DFT results

Crystal & Case & Theory & Remark & Result \\
\hline
loss of one H atom from adsorbed CH$_{2}$ to the Ir(111) surface, leaving CH* and H*, at a carbon precoverage of 3.9 atoms per nm² & cell cross-section 1.03 nm^2 & rev-vdW-DF2 & not checked against measurements; an adsorbed state may be short-lived; the layer rearranges into a lower form than its reference; the search may have missed a lower arrangement of the layer & reaction energy E$_{rxn}$, non-interacting separate adsorbates -0.43 eV \\
reaction Mo(PF3)6* → Mo(PF3)5* + PF3* on Si-terminated tetragonal MoSi2(112) precovered with 15.7 Si per nm² & cell cross-section 1.65 nm^2 & rev-vdW-DF2 & this method puts whole depositions too far uphill; the surface itself rearranges; the layer rearranges into a lower form than its reference; the search may have missed a lower arrangement of the layer; the layer is metastable & reaction energy E$_{rxn}$, non-interacting separate adsorbates -0.56 eV \\
H-covered (0001) face of 4H-SiC & reaction H* + H* → H2(g) (recombinative desorption) at two neighbouring top atoms (Si-H and Si-H), periodic surface cell, 0.98 nm² & r2SCAN+rVV10 & not checked against measurements & reaction energy with products at infinite separation 3.17 eV \\
CHCHCHCHC* fragmentation step giving CHCHCHC* + CH* on an Rh(111) slab & - & optB88-vdW//rev-vdW-DF2 & not checked against measurements & reaction energy E$_{rxn}$, non-interacting separate adsorbates 0.15 eV \\
otherwise H-covered Si(001) with a (2×1) reconstruction & reaction GeH3* + H* → GeH2* + H2(g) (elimination from an adsorbed fragment; the group's H leaves with the other site's H) at neighbouring atoms of two dimers in one row (Si-GeH3 and Si-H), periodic surface cell, 2.36 nm² & ωB97M-V//r2SCAN+rVV10 & not checked against measurements & reaction energy with products at infinite separation 1.28 eV; ΔE$_{rxn}$ (adsorbed products, before desorption) 1.19 eV; E$_{des}$ (product) 0.09 eV \\
amorphous Zr2Al2O7 & reaction Al-O + NH3 → Al-NH2 + H-O of one molecule with one Al-O bond, mean over 3 typical bonds & r2SCAN on r2SCAN+rVV10 geometries & the same calculation in r2SCAN+rVV10 missed its lab check on reaction energies; a learned potential made the glass; the search is unsure in glasses with a metal; at some sites the attacked bond doesn't fully break; at some sites it includes a lasting rearrangement of the glass & energy of reaction from the separated gas molecule and glass, negative when energetically favored 1.81 eV \\
the reaction CH3C(CH3)NC(CH3)NC(CH2)CH2* → CH3C(CH2)NC(CH3)NC(CH2)CH2* + H* on Cu(111) & - & rev-vdW-DF2 & not checked against measurements & reaction energy E$_{rxn}$, non-interacting separate adsorbates 0.07 eV \\
bare TiN(100) & reaction SiH3(NSi2H6) → SiH2(NSi2H6)* + H*, 1.16 nm² cell & optB88-vdW//r2SCAN+rVV10 & not checked against measurements & ΔE, separated reactants → adsorbed products -0.92 eV \\
otherwise H-covered Si(001)-(2×1) with SB steps (nonrebonded) & reaction Cl* + H* → HCl(g) (recombinative desorption) at two neighbouring atoms of a step's edge (Si-Cl and Ge-H), periodic surface cell, 4.73 nm² & rev-vdW-DF2//r2SCAN+rVV10 & not checked against measurements; a state with two lone dangling bonds may have a lower, spin-polarized form; its electronic state is in doubt & reaction energy with products at infinite separation 2.76 eV \\
SiBr* + H* → HBr* + Si* on TaSi$_{2}$ (10$\bar{1}$2), Si-terminated surface & - & RPBE//rev-vdW-DF2 & not checked against measurements & reaction energy E$_{rxn}$, non-interacting separate adsorbates 1.21 eV \\
reaction Mo((CH3)3CN)(N(CH3)2)2* → Mo(N(CH3)2)2* + (CH3)3CN* on Mo(321) & - & RPBE//rev-vdW-DF2 & this method puts whole depositions too far uphill & reaction energy E$_{rxn}$, non-interacting separate adsorbates -1.13 eV \\
reaction Al(N(CH3)2)(hfac)* → Al(hfac)* + N(CH3)2* on Al-terminated θ-CuAl2(001) & hfac: hexafluoroacetylacetonate & r2SCAN+rVV10//rev-vdW-DF2 & this method puts whole depositions too far uphill & reaction energy E$_{rxn}$, non-interacting separate adsorbates 0.77 eV \\